First-principles data

At the ωB97M-V/C-PCM//B3LYP-D4 level, the aqueous cleavage of the Si-C bond of Si(OH)2-CH2 in the ring Si(OH)2CH2(SiH2CH2) (a cluster model of SiC or SiCO) by F⁻ (microsolvated by 3 extra waters, 1 mol/L etchant, associative route) (remark: this method missed its lab check; the change with temperature is unreliable) shows a log10 of the Eyring rate constant per bond (s⁻¹) at 80 °C and 1 M etchant of 1.6.
According to DLPNO-CCSD(T)/CBS//B3LYP-D4 plus ωB97M-V/SMD solvation, neutral aqueous hydrolysis of AlCl₂(H₂O)–PH₂ (a cluster mimicking AlP) at the Al–P bond (3 extra explicit H2O, pure water, hydrolysis reaction) (remark: this method missed its lab check; the change with temperature is unreliable; the metal has fewer neighbors than in many solids, so may react far more easily than its film; the metal may hold too few waters; ωB97M-V's barriers on metals are below measured ones) has a log10(k_Eyring/s⁻¹) per bond at 80 °C in pure water of 6.4 and a log10(k_Eyring/s⁻¹) per bond at 160 °C in pure water of 6.0.
According to r2SCAN-D4/SMD//B3LYP-D4, the breaking of the silicon-silicon bond in Si(SiH₃)₃-SiH₃ (a molecular model of silicon) by the OH⁻ ion in water (microsolvated by 3 extra waters, 1 mol/L etchant, associative route) (remark: this method missed its lab check; the change with temperature is unreliable) has a log10 of the Eyring rate constant per bond (s⁻¹) at 80 °C and 1 M etchant of 3.3.
At the LC-ωPBE-D3(BJ)/SMD//B3LYP-D4 level, the cleavage of the Si–Ge bond by aqueous HF₂⁻ in the SiH₂(GeH₃)-GeH₃ cluster model of SiGe (microsolvated by 2 extra waters, 1 mol/L etchant, associative route) (remark: this method missed its lab check; the change with temperature is unreliable; ωB97M-V's barriers for Ge and SiGe are far above those from measured etch rates) shows a log10 of the Eyring rate constant per bond (s⁻¹) at 80 °C and 1 M etchant of -3.4.